With r2SCAN, we obtain for the (001) surface of Nb5ZnSb2 in I4/mcm a work function of 3.91 eV.
Calculations on orthorhombic F3Mg3N in Pmmm with HSE06 yield a theoretical electronic band gap of 3.50 eV.